First-principles data

Sr₂OI₂ (Ibam, orthorhombic); r2SCAN+rVV10; highest phonon frequency ω_max: 463 1/cm; average phonon frequency: 145 1/cm; Debye characteristic temperature from the first moment of the phonon spectrum: 277 K; max. phononic bandgap width: 83 1/cm; zero-point vibrational energy (ZPVE): 26.9 meV atom⁻¹; constant-volume specific heat (Cv, 298 K): 0.263 kJ/(kg K)
Mg₂RhIrO₈ (Cmmm, orthorhombic); r2SCAN meta-GGA (remark: may be too low, without LO-TO splitting); highest phonon frequency ω_max: 816 1/cm
sodium indate (NaInO₂) (R3̄m, rhombohedral); r2SCAN meta-GGA; highest phonon frequency ω_max: 552 1/cm; highest LO phonon frequency at Γ: 552 1/cm; average phonon frequency: 294 1/cm; Debye characteristic temperature from the first moment of the phonon spectrum: 564 K; max. phononic bandgap width: 8 1/cm; zero-point vibrational energy (ZPVE): 54.7 meV atom⁻¹
scheelite-type samarium orthoarsenate; r2SCAN meta-GGA; highest phonon frequency ω_max: 891 1/cm; highest LO phonon frequency at Γ: 891 1/cm; average phonon frequency: 392 1/cm; Debye characteristic temperature from the first moment of the phonon spectrum: 753 K; max. phononic bandgap width: 221 1/cm; zero-point vibrational energy (ZPVE): 73.0 meV atom⁻¹
YCr₂Si₂ (I4/mmm, tetragonal); r2SCAN meta-GGA; highest phonon frequency ω_max: 439 1/cm; average phonon frequency: 237 1/cm; Debye characteristic temperature from the first moment of the phonon spectrum: 455 K; max. phononic bandgap width: 45 1/cm; zero-point vibrational energy (ZPVE): 44.1 meV atom⁻¹; constant-volume specific heat (Cv, 298 K): 0.444 kJ/(kg K)
Ca₄As₂Te (Fd3̄m, cubic); r2SCAN+rVV10; highest phonon frequency ω_max: 262 1/cm; average phonon frequency: 148 1/cm; Debye characteristic temperature from the first moment of the phonon spectrum: 285 K; max. phononic bandgap width: 0 1/cm; zero-point vibrational energy (ZPVE): 27.6 meV atom⁻¹; constant-volume specific heat (Cv, 298 K): 0.380 kJ/(kg K)
SrRu₂O₆ (P3̄1m, trigonal); r2SCAN meta-GGA; highest phonon frequency ω_max: 661 1/cm; average phonon frequency: 359 1/cm; Debye characteristic temperature from the first moment of the phonon spectrum: 689 K; max. phononic bandgap width: 91 1/cm; zero-point vibrational energy (ZPVE): 66.8 meV atom⁻¹; constant-volume specific heat (Cv, 298 K): 0.442 kJ/(kg K)
NaBa₃SbO₆ (R3̄c, rhombohedral); r2SCAN meta-GGA; highest phonon frequency ω_max: 615 1/cm; average phonon frequency: 268 1/cm; Debye characteristic temperature from the first moment of the phonon spectrum: 514 K; max. phononic bandgap width: 27 1/cm; zero-point vibrational energy (ZPVE): 49.8 meV atom⁻¹; constant-volume specific heat (Cv, 298 K): 0.356 kJ/(kg K)
BaPt(AsO₄)₂ (C2/m, monoclinic); r2SCAN meta-GGA; highest phonon frequency ω_max: 919 1/cm; average phonon frequency: 393 1/cm; Debye characteristic temperature from the first moment of the phonon spectrum: 753 K; max. phononic bandgap width: 113 1/cm; zero-point vibrational energy (ZPVE): 73.0 meV atom⁻¹; constant-volume specific heat (Cv, 298 K): 0.356 kJ/(kg K)
kyawthuite (bismuth antimonate) (C2/c, monoclinic); r2SCAN meta-GGA; highest phonon frequency ω_max: 702 1/cm; highest LO phonon frequency at Γ: 702 1/cm; average phonon frequency: 340 1/cm; Debye characteristic temperature from the first moment of the phonon spectrum: 653 K; max. phononic bandgap width: 20 1/cm; zero-point vibrational energy (ZPVE): 63.3 meV atom⁻¹
FeV₂Se₄ (Cm, monoclinic); r2SCAN meta-GGA (remark: may be too low, without LO-TO splitting); highest phonon frequency ω_max: 292 1/cm
BiMnWO₆ (Cc, monoclinic); r2SCAN+U; highest phonon frequency ω_max: 831 1/cm; highest LO phonon frequency at Γ: 831 1/cm; average phonon frequency: 343 1/cm; Debye characteristic temperature from the first moment of the phonon spectrum: 658 K; max. phononic bandgap width: 73 1/cm; zero-point vibrational energy (ZPVE): 63.8 meV atom⁻¹
FeSnSbO₆ (P4₂nm, tetragonal); r2SCAN+U; highest phonon frequency ω_max: 776 1/cm; average phonon frequency: 392 1/cm; Debye characteristic temperature from the first moment of the phonon spectrum: 751 K; max. phononic bandgap width: 35 1/cm; zero-point vibrational energy (ZPVE): 72.8 meV atom⁻¹; constant-volume specific heat (Cv, 298 K): 0.420 kJ/(kg K)
Ca3BCNCl2 (Pnma); r2SCAN meta-GGA; highest phonon frequency ω_max: 1626 1/cm; highest LO phonon frequency at Γ: 1626 1/cm; average phonon frequency: 335 1/cm; Debye characteristic temperature from the first moment of the phonon spectrum: 642 K; max. phononic bandgap width: 526 1/cm; zero-point vibrational energy (ZPVE): 62.2 meV atom⁻¹
Eu₅Si₃H (I422, tetragonal); r2SCAN meta-GGA; highest phonon frequency ω_max: 873 1/cm
RbV(SO₄)₂ (R3̄, rhombohedral); r2SCAN+U; highest phonon frequency ω_max: 1279 1/cm; average phonon frequency: 487 1/cm; Debye characteristic temperature from the first moment of the phonon spectrum: 935 K; max. phononic bandgap width: 316 1/cm; zero-point vibrational energy (ZPVE): 90.6 meV atom⁻¹; constant-volume specific heat (Cv, 298 K): 0.595 kJ/(kg K)
Ba₄B₂ON₄ (Cmce, orthorhombic); r2SCAN meta-GGA; highest phonon frequency ω_max: 1746 1/cm; highest LO phonon frequency at Γ: 1746 1/cm; average phonon frequency: 359 1/cm; Debye characteristic temperature from the first moment of the phonon spectrum: 690 K; max. phononic bandgap width: 642 1/cm; zero-point vibrational energy (ZPVE): 66.8 meV atom⁻¹
Sr₃Fe₂O₅Cl₂ (I4/mmm, tetragonal); r2SCAN+U; highest phonon frequency ω_max: 792 1/cm; highest LO phonon frequency at Γ: 787 1/cm; average phonon frequency: 259 1/cm; Debye characteristic temperature from the first moment of the phonon spectrum: 497 K; max. phononic bandgap width: 90 1/cm; zero-point vibrational energy (ZPVE): 48.2 meV atom⁻¹
HgBi₂ (P3̄m1, trigonal); r2SCAN+rVV10; highest phonon frequency ω_max: 115 1/cm; average phonon frequency: 61 1/cm; Debye characteristic temperature from the first moment of the phonon spectrum: 117 K; max. phononic bandgap width: 7 1/cm; zero-point vibrational energy (ZPVE): 11.4 meV atom⁻¹; constant-volume specific heat (Cv, 298 K): 0.120 kJ/(kg K)
iron(III) titanate (Fe₂TiO₅) (C2/c, monoclinic); r2SCAN+U; highest phonon frequency ω_max: 766 1/cm; average phonon frequency: 369 1/cm; Debye characteristic temperature from the first moment of the phonon spectrum: 707 K; max. phononic bandgap width: 0 1/cm; zero-point vibrational energy (ZPVE): 68.6 meV atom⁻¹; constant-volume specific heat (Cv, 298 K): 0.632 kJ/(kg K)
MgSiS₃ (P2₁/m, monoclinic); r2SCAN+rVV10; highest phonon frequency ω_max: 657 1/cm; highest LO phonon frequency at Γ: 657 1/cm; average phonon frequency: 273 1/cm; Debye characteristic temperature from the first moment of the phonon spectrum: 525 K; max. phononic bandgap width: 24 1/cm; zero-point vibrational energy (ZPVE): 50.9 meV atom⁻¹
YPd₂Si₂ (I4/mmm, tetragonal); r2SCAN meta-GGA; highest phonon frequency ω_max: 450 1/cm; average phonon frequency: 197 1/cm; Debye characteristic temperature from the first moment of the phonon spectrum: 378 K; max. phononic bandgap width: 92 1/cm; zero-point vibrational energy (ZPVE): 36.7 meV atom⁻¹; constant-volume specific heat (Cv, 298 K): 0.318 kJ/(kg K)
Ge2ON2 (Imm2); r2SCAN meta-GGA; highest phonon frequency ω_max: 952 1/cm; highest LO phonon frequency at Γ: 952 1/cm; average phonon frequency: 462 1/cm; Debye characteristic temperature from the first moment of the phonon spectrum: 887 K; max. phononic bandgap width: 206 1/cm; zero-point vibrational energy (ZPVE): 86.0 meV atom⁻¹
rhombohedral lanthanum orthochromite; r2SCAN+U; highest phonon frequency ω_max: 744 1/cm; average phonon frequency: 338 1/cm; Debye characteristic temperature from the first moment of the phonon spectrum: 649 K; max. phononic bandgap width: 77 1/cm; zero-point vibrational energy (ZPVE): 62.9 meV atom⁻¹; constant-volume specific heat (Cv, 298 K): 0.409 kJ/(kg K)